Calculated properties

* Fe6Mn2Co (space group R-3): HSE06 (remark: doubtful) Fe2Co–Fe2Mn mixing energy (P-3m1 endmembers as reference) 7.582 meV/atom